We ran PET-MAD-S 1.6 (machine-learned potential) on rock-salt silicon carbide and found that its relative energy E_rel (reference: P3m1 structure) is 795.8 meV atom⁻¹.